Calculations on Sb substituting for Si in Fe2Si (I4/mmm) (1 in 9) with r2SCAN+rVV10 yield a density of states within about 0.4 eV of the Fermi level of 0.656 states/eV per atom, a spin polarisation near the Fermi level of -44.41 %, a net spin moment of the cell of 38.28 μB and a largest spin moment on one atom of 2.314 μB.

Calculations on v_Si[0] (site 4 of 5) in GeSi₅C₅Sn (No. 156) (supercell size: 36 atoms) with GGA-PBE yield a density of states within about 0.4 eV of the Fermi level of 0.220 states/eV per atom.

Calculations on v_Pt[0] (12-fold site) in Pt₅InP (No. 123) (supercell size: 28 atoms) with GGA-PBEsol yield a density of states within about 0.4 eV of the Fermi level of 0.254 states/eV per atom.

Calculations on B_C (site 1 of 4) in ordered Sn₁.₅Ge₀.₅C (No. 156) (doped with 25% boron) with DFT-LDA yield a density of states within about 0.4 eV of the Fermi level of 0.179 states/eV per atom.

With r²SCAN, we obtain for ordered Zr₀.₅Ti₀.₅Si₂ (No. 11) a density of states within about 0.4 eV of the Fermi level of 0.248 states/eV per atom.

Calculations on Sn_Al (site 7 of 7) in Al₁₃Os₄ (No. 2) (1 in every 26 substituted) with GGA-PBE yield a density of states within about 0.4 eV of the Fermi level of 0.230 states/eV per atom.

Calculations on v_Si[0] (site 1 of 3) in ordered Ge₀.₁₂₅Si₀.₈₇₅ (No. 146) (supercell size: 32 atoms) with GGA-PBEsol yield a density of states within about 0.4 eV of the Fermi level of 0.179 states/eV per atom.

Calculations on Mn_Mo in gamma-MoC (doped with 5.56% manganese) with GGA-PBEsol yield a density of states within about 0.4 eV of the Fermi level of 0.222 states/eV per atom.